First-principles data

compound, space group, system, theory, deformation potential constant for holes [eV]
monoclinic CsBiSb, #12, "temperature: 600, bands: hse06, carriers: holes, doping: 19", "strained cells' levels (r²SCAN, without spin-orbit coupling)", 0.6